Computed values

We ran DFT-r2SCAN on Rb2EuF6 (P-3m1) and found that its Vzz(Rb) is -3.26 ×10²¹ V/m², its η of the EFG at Rb is 0.01, its Rb quadrupolar coupling magnitude is 10.5 MHz, its highest nuclear quadrupole resonance frequency of rubidium is 5.27 MHz, its Vzz(F) is 8.81 ×10²¹ V/m² and its η of the EFG at F is 0.02. We ran DFT-r2SCAN on Mn2Pd4Au3 (C2/m) and found that its Vzz(Mn) is -0.73 ×10²¹ V/m², its η of the EFG at Mn is 0.74, its Mn quadrupolar coupling magnitude is 5.80 MHz and its highest nuclear quadrupole resonance frequency of manganese is 1.60 MHz.